Computed values

Compound; Method; Vzz at the Bi nucleus [×10²¹ V/m²]; Asymmetry parameter η of the Bi EFG tensor; Size of the Bi NMR quadrupolar coupling CQ [MHz]; Highest nuclear quadrupole resonance frequency of bismuth [MHz]
hexagonal BiRb₃; r2SCAN+rVV10; 7.12; 0.00; 72.6; 12.1